First-principles data

monoclinic Al5GaIn2N8 in Cm, neutral N monovacancy (site 6 of 8), 32 atoms/cell / HSE (remark: doubtful: the moment doesn't fit the electron count, so bands are partly filled on this k-mesh) / calculated largest Eg near the Fermi energy 2.206 eV / calculated ε(lowest unoccupied) − ε(highest occupied) 0.000 eV / total magnetic moment per cell 0.500 μB / highest spin magnetic moment among all atomic sites 0.032 μB
rhombohedral GaPtSc4Zn2 in R-3m, Ti replacing Sc (8-fold site), 1 in every 16 substituted / HSE / substitution energy E_sub 0.77 eV
cubic PPdRu in F-43m, Au replacing Pd, 1 in every 8 substituted / GGA-PBEsol / DOS within ~0.4 eV of EF 0.398 states/eV per atom
orthorhombic BaRuY3(001) slab in Pmma, 6.6 Å thick / PBEsol+DMFT / largest paramagnetic-state d-shell local moment at long times 0.047 μB / maximum instantaneous local moment of a d shell 1.443 μB / quasiparticle mass renormalization 1.007
VMoAs4 in Cm, (010) surface, 8.2 Å film / HSE12s (remark: doubtful: it includes the strain energy of another functional's geometry) / surface energy 1.55 J m⁻²
hexagonal Co3Si in P63/mmc, In replacing Co, 1 in every 18 substituted / r²SCAN / substitution energy E_sub 2.07 eV
D019 Fe3Ga in P63/mmc, Pt substituting for Fe, 5.56% Pt / r²SCAN / DOS within ~0.4 eV of EF 0.581 states/eV per atom / spin polarization around the Fermi energy -41.92 % / total magnetic moment per cell 43.4 μB / highest spin magnetic moment among all atomic sites 2.762 μB
Sc3Au2CuZn3 in P-62m, (10-10) surface, 6.1 Å film / HSE (remark: doubtful: it includes the strain energy of another functional's geometry) / surface energy 1.55 J m⁻²
trigonal CN4V2W3 in P3m1 / HISS / DOS within ~0.4 eV of EF 0.320 states/eV per atom
Mg2TaPt3 in P4/mmm / r2SCAN+SOC / mean atomic volume 15.7 A^3/atom
tetragonal In4ScY3 in P4/mmm, neutral In on the Y site (8-fold site), 32 atoms/cell / r²SCAN / mean radial displacement of the defect's first coordination shell (positive outward) 0.002 Å / maximum host-atom displacement 0.142 Å
monoclinic MgO8P2Sn in C2/m, Bi replacing Sn, 1 in every 4 substituted / r2SCAN+rVV10 / calculated largest Eg near the Fermi energy 2.868 eV / calculated ε(lowest unoccupied) − ε(highest occupied) 0.322 eV
L12 FePd3 in Pm-3m / GGA-PBEsol (remark: doubtful: the average over energy may be far from the value at the Fermi level itself, and can even change the other way) / DOS within ~0.4 eV of EF 1.027 states/eV per atom / spin polarization around the Fermi energy -49.30 %
cubic Fe2GeHf(110) slab in Fm-3m, 4.2 Å thick / r²SCAN (remark: doubtful) / surface energy 1.64 J m⁻²
orthorhombic GeInLa2(010) slab in Amm2, 6.9 Å thick / HSE / calculated E_gap 0.00 eV
monoclinic CuC4N2H4Cl2 in C2/m / HISS / total magnetic moment per atom 0.08 μ_B/atom
rhombohedral AsCaLaSe in R3m / BEEF-vdW / calculated lowest direct band-gap energy E_dir 1.297 eV
tetragonal PdRhSc2 in P4/mmm, Li replacing Pd, 1 in every 8 substituted / HSE / substitution energy E_sub 1.89 eV
Sn4PtS9Se in Cm, sheet, 2 layers / HSE06+D3(BJ) / calculated lowest direct band-gap energy E_dir 2.341 eV
Ca2NCl in P63/mmc, (11-20) surface, 9.0 Å film / HSE / conduction band minimum below the vacuum level 1.65 eV
orthorhombic GaSi2Y2(100) slab in Immm, 6.0 Å thick / r²SCAN / average nearest-neighbor distance ⟨dNN⟩ 2.686 Å / distance between the top and bottom atomic planes of the slab 4.060 Å / shortest interatomic distance 2.416 Å
hexagonal Ag3AsCa3Sb2(10-10) slab in P-62m, 6.3 Å thick / GGA-PBEsol / electron work function 3.27 eV
tetragonal AuTi2(001) slab in I4/mmm, 11.1 Å thick / GGA-PBEsol / DOS within ~0.2 eV of EF 1.614 states/eV per atom
alpha-SnO in P4/nmm, Pb substituting for Sn, 1 in 16 / r2SCAN+rVV10+SOC / substitution energy E_sub 0.41 eV